DFT results

Task: estimate the DD-PBE0 result for ordered Mg0.8Zn0.2O (Immm) (-3% equibiaxial strain in (010)).
Answer: computed smallest direct gap 6.894 eV

Q: What does r²SCAN+D3(BJ) give for Cd6HfO8 (cadmium hafnium oxide) (Fm-3m) (keeping the Ca6HfO8 lattice) (remark: doubtful)?
A: The mean electronic relative permittivity is 5.052 and the long-wavelength refractive index (mean over directions) is 2.248.

Task: estimate the HSE12s result for Ti2TaSi3 (titanium tantalum silicide) (Pmmm).
Answer: computed band gap 0.00 eV

Task: estimate the HSE06 result for LiCu2SbS4 (I-4).
Answer: formation energy -0.52 eV per atom

Task: estimate the GAM result for Rb2AuF (rubidium gold fluoride) (R-3m).
Answer: electron effective mass 0.44 electron masses

Task: estimate the AFQMC result for CsCl (cesium chloride) (P63/mmc).
Answer: cohesive energy 3.309 eV/atom
Experiment gives CsCl (Pm-3m) a cohesive energy of 3.27 eV per atom.

Task: estimate the BEEF-vdW result for Pb3Si2C3 (Fmm2).
Answer: formation energy 0.75 eV per atom

Task: estimate the LDA result for CdI2-type VI2 (P-3m1) (+1.5% axial strain in the [1-100] direction).
Answer: largest spin moment on one atom 2.671 μB, energy relative to the unstrained cell 1.226 meV/atom and uniaxial stress, positive in tension 0.884 GPa

Task: estimate the optB88-vdW result for Ta2NbWC3 (tantalum niobium tungsten carbide) (R3m).
Answer: density of states within about 0.2 eV of the Fermi level 0.359 states/eV per atom

Task: estimate the PET-OMat-S (machine-learned potential) result for Pt10PdAu intermetallic (C2/m).
Answer: shear modulus (Hill average) 41.33 GPa, Young's modulus (Hill average) 117.0 GPa, highest zone-centre vibration of the computed cell 191.4 cm⁻¹, energy of mixing from Pt5Pd and Pt5Au in the Cmmm structure 3.715 meV/atom, Poisson's ratio (Hill average) 0.415 and longitudinal speed of sound in a polycrystal 3.796 km/s

Q: What does PET-OMat-S (machine-learned potential) give for Ni2CuGa intermetallic (I-4m2)?
A: The shear modulus (Hill average) is 51.82 GPa, the Young's modulus (Hill average) is 140.3 GPa, the elastic constant C11 is 206.0 GPa, the elastic constant C12 is 127.5 GPa, the elastic constant C13 is 146.1 GPa and the elastic constant C33 is 187.5 GPa.

Task: estimate the PBEsol result for YSc6InN8 (yttrium scandium indium nitride) (Cmmm).
Answer: electron effective mass 0.24 electron masses

Task: estimate the GAM result for ordered Cd0.25Hg0.75Se (R3m) (P = 0.5 GPa).
Answer: lowest optical phonon at the zone centre (negative if imaginary) 19.28 cm⁻¹

Q: What does PBEsol+DMFT give for ZnRuAs (zinc ruthenium arsenide) (P-62m)?
A: The largest lasting moment of a d shell in the paramagnet is 0.067 μB, the largest instantaneous moment of a d shell is 1.422 μB and the mass enhancement of the quasiparticles is 1.113.

Task: estimate the r2SCAN result for Sr6Te5Se (C2/m).
Answer: formation energy -2.09 eV per atom

Q: What does PBEsol give for KLi6BiO6 (potassium lithium bismuth oxide) (R-3m)?
A: The lowest optical phonon at the zone centre (negative if imaginary) is 78.78 cm⁻¹, the mean lattice thermal conductivity at 300 K is 6.064 W/(m K), the lattice thermal conductivity across the c axis at 300 K is 6.153 W/(m K), the lattice thermal conductivity along the c axis at 300 K is 5.888 W/(m K) and the mean lattice thermal conductivity at 300 K with a single isotope of each element is 6.137 W/(m K).

Task: estimate the LDA result for Ge3C (P3m1) (-0.8% equibiaxial strain in (10-10)).
Answer: density of states within about 0.2 eV of the Fermi level 0.205 states/eV per atom, mean Fermi velocity 4.557 10⁵ m/s, energy relative to the unstrained cell 1.387 meV/atom and mean in-plane stress, positive in tension -1.663 GPa

Task: estimate the rVV10 result for ordered Hf0.5Zr0.5TaSi (I4mm).
Answer: volume 18.4 Å³ per atom

Task: estimate the PBEsol result for Cd3Zn2Se2Te3 (Imm2) (-1% biaxial strain in the (010) plane).
Answer: computed smallest direct gap 0.525 eV

Q: What does PBEsol give for La2InAl (P4/mmm)?
A: The lowest optical phonon at the zone centre (negative if imaginary) is 80.91 cm⁻¹.

Q: What does rVV10+SOC give for CsY2TlS4 (P-6m2)?
A: The elastic constant C33 is 87.48 GPa, the elastic constant C44 is 24.39 GPa, the Poisson's ratio (Hill average) is 0.270, the longitudinal speed of sound in a polycrystal is 4.133 km/s, the transverse speed of sound in a polycrystal is 2.319 km/s and the elastic Debye temperature is 253.9 K.

Task: estimate the HSE06 result for CdZn5S4Te2 (Cm).
Answer: computed band gap 1.79 eV

Q: What does HSE06 give for Zn2HgAsI3 (Pm) (+2.4% biaxial strain in the (010) plane, other dimensions held)?
A: The lowest optical phonon at the zone centre (negative if imaginary) is 25.20 cm⁻¹.

Task: estimate the SevenNet-l3i5 (machine-learned potential) result for Ta2CB (P-3m1) (remark: without LO-TO splitting).
Answer: highest zone-center phonon 646 cm⁻¹